{"formula": "a regular Si-N bond near the interface of nitrided SiO2 on the polar faces of 4H-SiC", "case": "1.2 Å into the 4H-SiC from interface 2, the C face, (000-1), of 4H-SiC against nitrided SiO2, total charge 0, reaction: Si-N + H2 → Si-H + H-N", "xc": "RPBE", "remark": "one path at one site in one model; not checked against measurements", "energy of the reaction-path starting point relative to the neutral site and H2 at infinite separation [eV]": 0.67, "TS energy referenced to the separated reactants, neutral site and gas-phase H2 [eV]": 2.43, "energy change from the isolated neutral site and gaseous H2 to the final state [eV]": 1.84}
{"formula": "a regular Si-N bond near the interface of nitrided SiO2 on Si(110)", "case": "0.2 Å into the amorphous SiO2 from interface 1, total charge 0, reaction: Si-N + H2 → Si-H + H-N", "xc": "r2SCAN+rVV10", "remark": "one path at one site in one model; may include a change elsewhere in the stack; not checked against measurements", "energy of the reaction-path starting point relative to the neutral site and H2 at infinite separation [eV]": 1.04, "TS energy referenced to the separated reactants, neutral site and gas-phase H2 [eV]": 2.07, "energy change from the isolated neutral site and gaseous H2 to the final state [eV]": 0.26}
{"formula": "regular Ge-O bond near the Al2O3/Ge(001) interface", "case": "0.1 Å into the amorphous Al2O3 from interface 1, the upper (001) face of Ge against Al2O3, total charge 0, reaction: Ge-O + H2 → Ge-H + H-O", "xc": "RPBE", "remark": "one path at one site in one model; not checked against measurements", "energy of the reaction-path starting point relative to the neutral site and H2 at infinite separation [eV]": 0.45, "TS energy referenced to the separated reactants, neutral site and gas-phase H2 [eV]": 1.47, "energy change from the isolated neutral site and gaseous H2 to the final state [eV]": 1.02}
{"formula": "normal Hf–O bond near the HfO2/GaN interface on the (0001) face", "case": "1.4 Å into the amorphous HfO2 from interface 1, the Ga face, (0001), of GaN against HfO2, total charge 0, reaction: among the atoms of Hf-O + H2, a step that breaks H-H and forms O-H, Hf-H and Hf-H", "xc": "r2SCAN+rVV10", "remark": "one path at one site in one model; not checked against measurements", "energy of the reaction-path starting point relative to the neutral site and H2 at infinite separation [eV]": 1.04, "energy change from the isolated neutral site and gaseous H2 to the final state [eV]": 1.01}